Simulation summary

crystal & case & theory & remark & result \\
\hline
fcc Ir(100) with one adsorbed S atom per cell & 118 Å² surface cell & r2SCAN + Boltzmann transport & this method missed its lab check & degree of diffuse electron scattering, 1 - p (0 when purely specular) 0.450; thickness-normalised excess resistivity Δρ·d for one surface of a thick film 3.34 μΩ cm nm; diffuse scattering cross section per defect 21.7 Å²; resistivity-thickness product increment from surface defects, per unit areal density (1 nm⁻²), referenced to the clean surface 1.61 μΩ cm nm \\
atomically flat, clean C40 NbSi2 (10-11) surface with Si termination & cut with its top layer 0.67 Å above the next (Si) layer, primitive surface cell & LAK + Boltzmann transport & the same calculation in r2SCAN missed its lab check on pure metals & degree of diffuse electron scattering, 1 - p (0 when purely specular) 0.570; thickness-normalized surface resistivity contribution, Δρ·t per surface, thick film, current-direction average 23.23 μΩ cm nm; (ρ_film − ρ_0)·t/2 for a thick film with two identical surfaces, j ∥ [1-210] 15.52 μΩ cm nm; (ρ_film − ρ_0)·t/2 for a thick film with two identical surfaces, j ∥ [10-1-2] 31.11 μΩ cm nm; non-specularity 1 − p of electron scattering, unrelaxed geometry (0 if specular) 0.523; Δρ·d per surface, thick-film limit, p = 0 40.72 μΩ cm nm \\
MnP-type NiSi(010) roughened by a half-monolayer strip of its own atoms between two straight steps & steps about 11.1 Å apart, 114 Å² surface cell & PBEsol + Boltzmann transport & the same calculation in r2SCAN missed its lab check on pure metals; the bare face reconstructs in this cell & degree of diffuse electron scattering, 1 - p (0 when purely specular) 0.695; thickness-normalized surface resistivity contribution, Δρ·t per surface, thick film, current-direction average 15.12 μΩ cm nm; size-effect resistivity increase × thickness for one surface (thick film, J ∥ [100], J ∥ steps) 8.40 μΩ cm nm; Δρ·d per surface (thick-film limit, current along [001], across the steps) 21.97 μΩ cm nm \\
fcc Al(111) under a graphene monolayer & 111 Å² surface cell & PBEsol + Boltzmann transport & the same calculation in r2SCAN missed its lab check & degree of diffuse electron scattering, 1 - p (0 when purely specular) 0.490; thickness-normalised excess resistivity Δρ·d for one surface of a thick film 4.37 μΩ cm nm \\
CsCl-type RuSi(110) + 1 adsorbed Cl atom per cell & 96 Å² surface cell & LAK + Boltzmann transport & the same calculation in r2SCAN missed its lab check on pure metals; a wider cell would probably scatter more & degree of diffuse electron scattering, 1 - p (0 when purely specular) 0.320; thickness-normalized surface resistivity contribution, Δρ·t per surface, thick film, current-direction average 10.36 μΩ cm nm; (ρ_film − ρ_0)·t/2 for a thick film with two identical surfaces, j ∥ [001] 5.91 μΩ cm nm; (ρ_film − ρ_0)·t/2 for a thick film with two identical surfaces, j ∥ [1-10] 14.90 μΩ cm nm; diffuse scattering cross section per defect 2.8 Å²; resistivity-thickness product increment from surface defects, per unit areal density (1 nm⁻²), referenced to the clean surface 0.91 μΩ cm nm \\
bcc Mo(211) roughened by a compact island of about half a monolayer of its own atoms & 146 Å² surface cell & PBEsol + Boltzmann transport & the same calculation in r2SCAN missed its lab check & degree of diffuse electron scattering, 1 - p (0 when purely specular) 0.777; thickness-normalized surface resistivity contribution, Δρ·t per surface, thick film, current-direction average 8.66 μΩ cm nm; (ρ_film − ρ_0)·t/2 for a thick film with two identical surfaces, j ∥ [1-1-1] 7.59 μΩ cm nm; (ρ_film − ρ_0)·t/2 for a thick film with two identical surfaces, j ∥ [01-1] 9.73 μΩ cm nm \\
hcp Ru(10-10) with 4.3 O atoms per nm², deposited at random and annealed & mean of 2 samples, cut with its top layer 0.78 Å above the next, 92 Å² surface cell & PBEsol + Boltzmann transport & the same calculation in r2SCAN missed its lab check & degree of diffuse electron scattering, 1 - p (0 when purely specular) 0.831; thickness-normalized surface resistivity contribution, Δρ·t per surface, thick film, current-direction average 5.63 μΩ cm nm; (ρ_film − ρ_0)·t/2 for a thick film with two identical surfaces, j ∥ [1-210] 7.42 μΩ cm nm; (ρ_film − ρ_0)·t/2 for a thick film with two identical surfaces, j ∥ [0001] 3.85 μΩ cm nm \\
CsCl-type RuAl(110) + 1 adsorbed Si atom per cell & 101 Å² surface cell & LAK + Boltzmann transport & the same calculation in r2SCAN missed its lab check on pure metals & degree of diffuse electron scattering, 1 - p (0 when purely specular) 0.547; thickness-normalized surface resistivity contribution, Δρ·t per surface, thick film, current-direction average 5.98 μΩ cm nm; (ρ_film − ρ_0)·t/2 for a thick film with two identical surfaces, j ∥ [001] 1.84 μΩ cm nm; (ρ_film − ρ_0)·t/2 for a thick film with two identical surfaces, j ∥ [1-10] 10.14 μΩ cm nm; diffuse scattering cross section per defect 13.9 Å²; resistivity-thickness product increment from surface defects, per unit areal density (1 nm⁻²), referenced to the clean surface 1.53 μΩ cm nm \\
C54 TiSi2(001) with 8.3 O atoms per nm², deposited at random and annealed & mean of 2 samples, 157 Å² surface cell, with a the shortest axis and c the longest & r2SCAN + Boltzmann transport & this method missed its lab check on pure metals; the bare face reconstructs in this cell & degree of diffuse electron scattering, 1 - p (0 when purely specular) 0.809; thickness-normalized surface resistivity contribution, Δρ·t per surface, thick film, current-direction average 13.28 μΩ cm nm; (ρ_film − ρ_0)·t/2 for a thick film with two identical surfaces, j ∥ [100] 14.51 μΩ cm nm; (ρ_film − ρ_0)·t/2 for a thick film with two identical surfaces, j ∥ [010] 12.05 μΩ cm nm \\
fcc Rh(100) roughened by 0.5 monolayer of its own atoms on random lattice sites & mean of 2 samples, 116 Å² surface cell & r2SCAN + Boltzmann transport & this method missed its lab check & degree of diffuse electron scattering, 1 - p (0 when purely specular) 0.871; thickness-normalised excess resistivity Δρ·d for one surface of a thick film 5.80 μΩ cm nm \\
fcc Cu(111) slab with one F adsorbate atom per surface supercell & 89 Å² surface cell & LAK + Boltzmann transport & the same calculation in r2SCAN missed its lab check & degree of diffuse electron scattering, 1 - p (0 when purely specular) 0.316; thickness-normalised excess resistivity Δρ·d for one surface of a thick film 3.71 μΩ cm nm; diffuse scattering cross section per defect 10.0 Å²; resistivity-thickness product increment from surface defects, per unit areal density (1 nm⁻²), referenced to the clean surface 1.17 μΩ cm nm \\
Si-terminated fluorite CoSi2(111) with a flat, clean surface & cut with its top layer 0.77 Å above the next (Co) layer, 147 Å² surface cell & PBEsol + Boltzmann transport & the same calculation in r2SCAN missed its lab check on pure metals & degree of diffuse electron scattering, 1 - p (0 when purely specular) 0.334; thickness-normalised excess resistivity Δρ·d for one surface of a thick film 6.21 μΩ cm nm; non-specularity 1 − p of electron scattering, unrelaxed geometry (0 if specular) 0.335; Δρ·d per surface, thick-film limit, p = 0 18.58 μΩ cm nm \\